Calculated properties

Q: What does r2SCAN+rVV10 give for Ga2Cl6 on unpassivated, bare Cu(111) (intact molecule, surface coverage 1.14 nm^-2) (remark: partly dissociated, with a bond stretched by over 18%; at best metastable, as a reacted form is lower in r2SCAN+rVV10)?
A: The shortest bond from adsorbate Cl to surface Cu is 2.45 Å, the shortest bond from adsorbate Ga to surface Cu is 2.49 Å and the largest change in Ga-Cl bond length on adsorption is 1.829 Å.

Q: What does r2SCAN+rVV10 give for atomic Cl/Cu2O(111), clean surface (adsorbate density 0.81 nm^-2) (remark: a self-trapped state could be lower; the gap nearly closes, so it's sensitive to the cell and method; distant slab atoms move, so it may depend on the cell's size; the surface is metastable, as it has a lower form)?
A: The shortest bond from adsorbate Cl to surface Cu is 2.08 Å.